Simulation summary

Compound	Space group	Method	Mass density [g cm⁻³]	Energy relative to competing phases [meV atom⁻¹]
rhombohedral praseodymium orthoaluminate (PrAlO3)	R-3c	HSE	6.71	-79